Calculated properties

scalar-relativistic r2SCAN run on single gas-phase pair of neutral P and Rh atoms, lowest electronic state found, interaction energy divided by the bare nuclear Coulomb repulsion (remark: not checked against measurements) finished: screening function at an interatomic distance of 1.1 Å = 0.00662, screening function at an interatomic distance of 1.2 Å = 0.00426, screening function at an interatomic distance of 1.3 Å = 0.00264, screening function at an interatomic distance of 1.4 Å = 0.00148, screening function at an interatomic distance of 1.5 Å = 0.000676, screening function at an interatomic distance of 1.6 Å = 0.000124
scalar-relativistic MP2 run on an isolated pair of neutral B and O atoms, lowest electronic state found, head-on collision, by centre-of-mass energy (remark: not checked against measurements) finished: distance of closest approach at 1 eV = 0.879 angstrom, distance of closest approach at 3 eV = 0.858 angstrom, distance of closest approach at 10 eV = 0.801 angstrom, distance of closest approach at 30 eV = 0.701 angstrom, distance of closest approach at 100 eV = 0.539 angstrom, distance of closest approach at 300 eV = 0.3493 angstrom
HSE run on an O vacancy near the interface of nitrided SiO2 on the polar faces of 4H-SiC, 1.5 Å into the amorphous SiO2 from interface 2, the C face, (000-1), of 4H-SiC against nitrided SiO2, at a site bonded to 2 Si (remark: one site in one model; this method missed its lab check) finished: effective Hubbard correlation energy U of the defect at charge +1 = -0.30 eV
r2SCAN+rVV10 run on hydroxylated ZrO2 (monoclinic) (-111), 4.5 bridging OH/nm^2, reaction (O)2Zr(NEtMe)2* + H2O → (O)2Zr(NEtMe)(OH)* + HNEtMe (co-reactant's ligand exchange; following O-H* + Zr(NEtMe)4 → O-Zr(NEtMe)3* + HNEtMe and then O-H* + O-Zr(NEtMe)3* → (O)2Zr(NEtMe)2* + HNEtMe; the grafted Zr is bonded to four O of the surface), 1.33 nm² surface cell (remark: the reference surface relaxed to a lower form) finished: zero-point correction to the activation barrier (from an intermediate) = -0.01 eV, zero-point energy correction to the transition-state energy relative to the separated reactants = 0.01 eV, ΔE_ZPE of adsorption, prior to reaction = 0.11 eV, zero-point vibrational energy (ZPVE) correction to the reaction energy between separated reactants and separated products = 0.13 eV
HSE06-D3(BJ)//r2SCAN+rVV10 run on OH-terminated amorphous HfO2 (6.7 OH nm⁻²), reaction [C2H5O]* + HfCl4 → Cl* + [C2H5O]HfCl3 at a full inhibitor layer of ethanol (bound by EtOH + OH* → C2H5O* + H2O; 5.9 per nm²), 1.19 nm² supercell (remark: not checked against measurements; in the adsorbed product the ligand only bridges to the surface; one patch of a glass that a learned potential made) finished: reaction energy to the adsorbed products, relative to the separated reactants = -1.32 eV
r2SCAN+rVV10 run on pristine Co(0001), Si atom (in SiH; bonded to H, and to 3 Co of the surface) of reacted SiH2I2 (split into SiH (on Co), H (on Co) and 2 × I (on Co)), adsorbate coverage of 1.19 per nm² (remark: other products may be lower) finished: d_Si-H = 1.49 angstrom, smallest r(Si–Co) to a substrate atom = 2.22 angstrom, length of the longest bond from silicon to surface cobalt = 2.26 angstrom, z coordinate relative to the highest non-hydrogen atom of the slab without adsorbate = 1.7 angstrom
GGA-PBEsol run on β-Si3N4(0001) with NH2 and NH coverages of 6.0 and 6.0 nm⁻², band of the scissor of NH2 bonded to N (mixed with the wag of NH2 bonded to N; one mode per cell) at the reacting site after the step N-MoF5* + N2H4 → N-MoF4(NHNH2)* + HF (earlier: MoF6 binds at N-H and loses F as HF; one surface proton had also moved), cell area 1.5 nm² (remark: not checked against measurements; the product may have lower forms; rough, from few k-points) finished: infrared band strength per cell, summed over the two in-plane axes = 6.3 km/mol
harmonic transition-state theory on RPBE//rev-vdW-DF2 run on the reaction cyclo[CH(O)CHCHCHCHCH]* → cyclo[CCHCH(O)CHCHCH]* + H* on Ir(211) finished: log10 k_fwd (s⁻¹) at 200 °C = 4.7, log10 k_fwd (s⁻¹) at 300 °C = 6.1, log10 k_fwd (s⁻¹) at 400 °C = 7.2, log10 of the reverse rate constant in s⁻¹ at 300 °C, per site at unit coverages = 8.2